We ran r²SCAN on Al2SiO5 [C2/c, no. 15] and found that its energy relative to the Pnnm structure is 81.41 meV/atom. We ran PBE on CoSb2 [Pa-3] (remark: doubtful: it includes the strain energy of another functional's geometry) and found that its energy relative to the Pnnm structure is 142.7 meV/atom. When FeSe2 [P-3m1, no. 164] is calculated with revTPSS (remark: not the ground state; doubtful: it includes the strain energy of another functional's geometry), the energy relative to the Pnnm structure is 150.5 meV/atom. We ran LDA on CoTe2 [P63/mmc] (remark: doubtful: it includes the strain energy of another functional's geometry) and found that its energy relative to the Pnnm structure is 151.5 meV/atom. We ran LDA on AgAs2 [I4/mcm] (remark: doubtful: it includes the strain energy of another functional's geometry) and found that its energy relative to the Pnnm structure is 61.13 meV/atom. We ran vdW-DF-cx on PtGe2 [I4/mmm, no. 139] (remark: doubtful: it includes the strain energy of another functional's geometry) and found that its energy relative to the Pnnm structure is 351.1 meV/atom. We ran LDA on InS [P63mc] and found that its energy relative to the Pnnm structure is 287.0 meV/atom. When P2TeO8 [C2/m, no. 12] is calculated with r²SCAN (remark: doubtful: it includes the strain energy of another functional's geometry), the energy relative to the Pnnm structure is 18.26 meV/atom. When fluorite-type SrCl2 is calculated with LDA (remark: doubtful: it includes the strain energy of another functional's geometry), the energy relative to the Pnnm structure is -85.74 meV/atom.